PBE+D3(BJ) predicts that Al3As5Ga3P [#8] (remark: doubtful: it includes the strain energy of another functional's geometry) has an energy of mixing from GaAlAs2 and GaAlP2 in the P1 structure of 6.974 meV/atom.